First-principles data

r²SCAN predicts that tetragonal NiPdO in P4/mmm has a magnitude of the O quadrupole coupling constant of 3.34 MHz and a frequency of the uppermost O NQR line of 1.00 MHz.
r2SCAN+rVV10 gives orthorhombic La3Bi2Sb in Immm a magnitude of the Sb quadrupole coupling constant of 9.15 MHz and a frequency of the uppermost Sb NQR line of 2.67 MHz.